DFT results

orthorhombic GdCoPbSi2 (Aem2) (at 5 GPa) was studied in PBEsol, where its longest Gd bond length in the first coordination shell equals 3.421 Å and its relative change in volume ΔV/V0 equals -4.540 %.